Calculated properties

At the PET-OMAD-S (machine-learned potential) level, cubic SrTiO3 (Pm-3m, no. 221) (+1% (001) biaxial strain) shows an elastic strain energy of 2.618 meV/atom and an average of the two in-plane principal stresses (tension taken as positive) of 3.495 GPa.
According to GGA-PBEsol, PbB2GeO6 (R-3, no. 148) (+3% (0001) biaxial strain) has an elastic strain energy of 16.18 meV/atom and an average of the two in-plane principal stresses (tension taken as positive) of 8.159 GPa.